Calculated properties

Calculations on a vacancy–titanium defect pair (V_Si–Ti_Si) in 4H-SiC (P63mc, #186) (4H polytype, charge -2, spin 1, on the hexagonal site of Si and the quasi-cubic site of Si, about Cs symmetry, nucleus: Si with 4 C at 1.84 to 1.90 Å, 3.7 Å from the atom with the most spin, mean of 2 alike) with r2SCAN on HSE06 geometries (remark: the isotropic part lacks core polarization) yield an isotropic ²⁹Si hyperfine coupling a of 11.1 MHz and an axial ²⁹Si hyperfine coupling b (A∥ = a + 2b) of -0.40 MHz. Calculations on an oxygen–fluorine defect pair (O_i–F_i) in diamond cubic Si (charge 0, spin 1/2, about Cs symmetry, nucleus: Si with 4 Si at 2.33 to 2.36 Å, 5.45 Å from the atom with the most spin) with HSE06 hybrid DFT (remark: this charge is never the stable one; the isotropic part lacks core polarization) yield an isotropic ²⁹Si hyperfine coupling a of -20.7 MHz and an axial ²⁹Si hyperfine coupling b (A∥ = a + 2b) of -0.88 MHz.